Calculated properties

Crystal, Symmetry, System, Method, Remark, Result
gaseous TiCl3(NSi2H6), -, name: trichloro(disilylamido)titanium, CCSD(T)//ωB97X-D3(BJ), not checked against measurements; the ion is at best metastable, adiabatic ionization energy 9.68 eV
tetragonal (P42/nmc) HfO2 with Ca on 3.12% of the cation sites and Mo on 3.12% of the cation sites, -, "stress-free, one quasi-random Hf30CaMoO64 cell", HSE06, "not checked against measurements; the tetragonal cell is distorted, and is tetragonal only on average", calculated band gap (counting any defect levels) 4.0 eV
"ZrO2(-111) (monoclinic, fluorinated surface, 18.0 F/nm²)", -, "ligand transfer F* + TiCl4 → Cl* + TiFCl3, which hands Cl to a top Zr atom (originally bonded to 5 F and 3 O; already with 2 Cl in place of as many F), 1.33 nm² cell", HSE06-D3(BJ)//r²SCAN+rVV10, "not checked against measurements; other bonds change too; the ligand ends on another atom; the starting surface has a lower form; the surface is metastable, as it has a lower form", reaction energy (from the separated reactants to the separated products) 0.15 eV
"Al2O3(0001) (α phase, bare surface)", -, "band of the Al-O stretch of O bonded to three Al and Hf (mixed with the motion of the slab's own bonds; antisymmetric Al-O stretch of O bonded to two Al and Hf; one mode per cell) at the reacting site before the step HfCl3* → HfCl2* + Cl* (earlier: HfCl4 dissociates at its bond to Cl), 1.4 nm² cell", rev-vdW-DF2, "other bonds also changed, which the equation doesn't show", mean length of the stretching bonds 1.855 Å
MgO, Fm-3m, "N on O's site next to N on O's site, charge +2, D2h symmetry, local vibrational mode: the 2nd highest of 2", r2SCAN, "its lab check passed, but had no case like this", harmonic wavenumber 748 cm-1; harmonic wavenumber (¹⁵N in place of ¹⁴N at both of the defect's N) 738 cm-1
near-interface C_Si defect in SiO2/4H-SiC(11-20), -, "0.6 Å into the amorphous SiO2 from interface 2, at a site bonded to 1 C + 3 O, Fermi level at the VBM of 4H-SiC, against graphite and Si", HSE06, one site in one model; involves a charge that breaks a bond of the interface's own; not checked against measurements, formation energy (charge -1) 7.92 eV
"CoSi2(111) (bare, Si-Co-Si termination)", -, "surface Si atom (bonded to H, 3 Co and 3 Si, and to Si of the adsorbate; 0.1 Å below the adsorbate-free surface's top heavy atom) beside intact adsorbed SiH3, coverage 0.91 per nm²", r²SCAN ΔSCF on r²SCAN+rVV10 geometries, "its lab check passed, but had no case like this", "core-level Si 2p3/2 binding energy (from the Fermi level, calibrated to one measured line) 99.45 eV; core-level Si 2p3/2 binding-energy shift (relative to the substrate's own line) 0.06 eV; initial-state part of the Si 2p3/2 shift (relative to the substrate's own line) 0.03 eV; final-state (screening) part of the Si 2p3/2 shift (relative to the substrate's own line) 0.03 eV"
amorphous SiO2 between TiN(001) electrodes with 1.7 more O per nm², -, O atom (bonded to 2 Si at 1.61 to 1.66 Å with an angle of 134°; 2.6 Å from the defect's centre; 3.7 Å into the amorphous SiO2 from the electrode's outer plane) at an O vacancy (3.9 Å into the amorphous SiO2 from the electrode's outer plane) in a stack, r²SCAN ΔSCF, atoms' shifts narrowly missed their lab check; one small model of the interface; the oxide's binding energies are probably too high, "core-level O 1s binding energy (from the Fermi level, calibrated to one measured line) 532.63 eV"
NbAl3, I4/mmm, "dissolved Mg, rich limits set by the pure elements or spontaneous vacancies, ignoring other compounds", optB86b-vdW on r²SCAN geometries, the same calculation in r2SCAN missed its lab check, "equilibrium activation energy of diffusion by Al vacancies, from its most stable site (Nb-rich) 2.60 eV; equilibrium activation energy of diffusion by Al vacancies, from its most stable site (Al-rich) 3.16 eV"
CH3CH2I adsorbed on Ru(0001) precovered with 1.3 hfac per nm², -, "1.59 nm² cell, hfac: hexafluoroacetylacetonate", rev-vdW-DF2, -, net Bader charge on the adsorbate 0.28 e; work function change on adsorption -0.56 eV; highest harmonic wavenumber of the adsorbate 3059 cm-1
elementary step SiH2Cl2* → SiHCl2* + H* on δ-phase Ni2Si(100) in the b < a < c axis setting (Ni termination) with Cl pre-adsorbed at 5.7 per nm², -, 1.05 nm² cell, harmonic transition-state theory on r²SCAN+rVV10//rev-vdW-DF2, "the same calculation in rev-vdW-DF2 missed its lab check on clean surfaces' barriers; the layer rearranges into a higher form than its reference, and a lower one may exist", "log10 of the forward rate constant in s⁻¹ (200 °C) 9.4; log10 of the forward rate constant in s⁻¹ (300 °C) 10.1; log10 of the forward rate constant in s⁻¹ (400 °C) 10.6; log10 of the backward rate constant in s⁻¹ (300 °C, per site at unit coverages) 7.6"
a-InGaZnO (In:Ga:Zn = 3:1:1), -, "In atom (bonded to 5 O at 2.11 to 2.18 Å), defect-free, quenched sample 8", LAK on r²SCAN geometries, "such values missed their lab check, which had only other elements; a learned potential made the glass", quadrupole coupling C_Q of ¹¹⁵In 226 MHz
a-InGaZnO (In:Ga:Zn = 2:1:3), -, "Ga atom (bonded to 4 O; to 5 O without the defect; 3.50 Å from the defect) at an O vacancy (charge +2; the missing O was bonded to 2 In and 1 Zn; nearest metals Zn at 2.4 Å, Zn at 2.6 Å, In at 2.7 Å, In at 3.0 Å and In at 3.1 Å)", r2SCAN, "not checked against measurements; a learned potential made the glass; without the cell's charged background, about 0.2 eV higher per unit of positive charge; with the core hole its sign may differ", initial-state Ga 1s binding-energy shift (relative to its element's mean in the defect-free film) 0.14 eV; initial-state Ga 1s binding-energy shift (relative to the same atom without the defect) 0.07 eV
P63mc phase of AlN incorporating 3.0×10²¹ Si atoms per cm³ in place of 6.25% of its Al atoms, -, "periodic array of neutral dopants, at the undoped r2SCAN lattice, site symmetry 3m", r2SCAN, "not checked against measurements; another form is close in energy, and other methods may prefer it", lattice strain along c if the cell were freed -0.084 %; lattice strain perpendicular to c if the cell were freed 0.021 %; linear lattice strain per dopant density -0.05 Å³; calculated change in the band gap from the dopants' lattice strain alone -0.002 eV
m-hafnium(IV) oxide, -, "complex formed by the Cu interstitial and Mg substituting for Hf, charge +2, spin 1/2, about C1 symmetry, nucleus: Mg with 7 O at 2.02 to 2.44 Å and 1 Cu at 2.49 Å, part of the defect, 2.15 Å from the atom with the most spin", PBEsol on HSE06 geometries, -, quadrupole coupling eQVzz/h of ²⁵Mg 4.94 MHz; net spin on the atom (in its Voronoi cell) -0.001 electrons
cubic scandium sesquioxide, Ia-3, "N substituting for O, net spin 2 μB at charge +3 and 1 μB at charge +2", HSE06, one charge is never the lowest (negative U); such values missed their lab check, "relaxation energy (charge +3, from the geometry of charge +2) 1.31 eV; Huang Rhys factor (charge +3, from the geometry of charge +2) 23; effective phonon energy (charge +3, along the +3/+2 configuration coordinate) 52 meV; relaxation energy (charge +2, from the geometry of charge +3) 1.36 eV; Huang Rhys factor (charge +2, from the geometry of charge +3) 24; effective phonon energy (charge +2, along the +3/+2 configuration coordinate) 51 meV"
amorphous In-Zn oxide (In:Zn = 5:1), -, "O atom (bonded to 3 In; 3.84 Å from the defect) at an O vacancy holding one H (charge +1; as H on metal; the missing O was bonded to 4 In; nearest metals In at 2.0 Å, In at 2.4 Å, In at 2.4 Å, In at 2.9 Å and In at 3.4 Å)", HSE06 on r²SCAN geometries, such values missed their lab check; a learned potential made the glass, quadrupole coupling C_Q of ¹⁷O 5.13 MHz
reaction Rh(C2H4)2(Cp)* → Rh(C2H4)2* + (Cp)* on Rh(111) precovered with 10.2 O per nm², -, 1.57 nm² cell, rev-vdW-DF2, "this method missed its lab check on clean surfaces' barriers; the barrier may be too high, as the path starts above the reactants' lowest state; DFT didn't follow the whole path", energy of the transition state relative to the gas-phase reactant 0.31 eV
As dangling bond (backed by two Ga) with added SH near the interface of Al2O3 on As-terminated GaAs(001), -, "0.7 Å into the GaAs from interface 1, the upper As-terminated (001) face of GaAs against Al2O3", r2SCAN, "one site in one model; the site was built around H, so may be tight; a lower structure may be missing; the passivant doesn't stay bonded at the defect; the defect moves or rebonds away from this site; not checked against measurements", binding energy (positive if bound) relative to a free SH radical (charge 0 before and after) 2.61 eV; binding energy (positive if bound) relative to a free SH radical (Fermi level at the VBM of GaAs) 1.88 eV; binding energy (positive if bound) relative to a free SH radical (Fermi level at mid-gap of GaAs) 2.30 eV; binding energy (positive if bound) relative to a free SH radical (Fermi level at the CBM of GaAs) 2.22 eV
"interstitial Ti atom in amorphous hydrogenated silicon nitride, a-SiN:H, containing 20 at.% H", -, "charge +1, Fermi level at mid-gap, mean over cells' lowest sites", r²SCAN+rVV10 on r²SCAN geometries, not checked against measurements; the glass is a bond-switching model, solution energy (against bulk Ti) -0.68 eV; solution energy (against a free Ti atom) -5.56 eV
ZrSi2, Cmcm, "Mg on Si's site, the lowest of the inequivalent sites, rich limits set by the pure elements or spontaneous vacancies, ignoring other compounds", r2SCAN, not checked against measurements, "solution energy (Zr-rich, Mg from bulk Mg) -0.22 eV; solution energy (Si-rich, Mg from bulk Mg) 0.57 eV"
(CO)_S defect in isolated 1L 1T-SnS2, -, -, HSE06, such values missed their lab check, transition level above valence band (+1/0) 1.31 eV; transition level below conduction band (+1/0) 1.22 eV; transition level relative to the vacuum level (+1/0) -6.14 eV; transition level above valence band (0/-1) 2.61 eV; transition level below conduction band (0/-1) -0.08 eV; transition level relative to the vacuum level (0/-1) -4.84 eV
diamond-cubic germanium, -, "Nb substitutional, neutral, 1 unpaired electron, Nb relaxed off the site, like an interstitial beside a vacancy, 1e20 defects/cm³", HSE06 (partly with r²SCAN force constants) + T-matrix and Boltzmann transport, "the same calculation in r2SCAN missed its lab check; leaves out scattering by the defect's spin or reorientation; rough, as its electronic state depends on the k-points", mean phonon-defect scattering rate from the force-constant change alone (0.5 THz) 0.085 ns⁻¹; mean phonon-defect scattering rate from the force-constant change alone (1 THz) 1.6 ns⁻¹; mean phonon-defect scattering rate from the force-constant change alone (1.5 THz) 17 ns⁻¹; mean phonon-defect scattering rate from the force-constant change alone (2 THz) 88 ns⁻¹; mean phonon-defect scattering rate from the force-constant change alone (3 THz) 140 ns⁻¹; mean phonon-defect scattering rate from the force-constant change alone (4 THz) 150 ns⁻¹
amorphous-phase InGaZnO4, -, "reaction In-O + H2 → In-H + H-O of one molecule with one In-O bond, at one 2.09 Å bond picked for a low transition state, with the attacked In bonded to 5 O, and the leaving O to 1 Zn and 2 In at angles of 93° and 132° to the bond", PBE0-D3(BJ) on r²SCAN+rVV10 geometries, "barely checked against measurements; a learned potential made the glass; other bonds change too; probably about 0.2 eV too low, to judge by coupled cluster on molecules; the search is unsure in glasses with a metal; reducing the cations instead may be far more favourable", activation barrier (from the molecule's lowest state beside the bond) 0.24 eV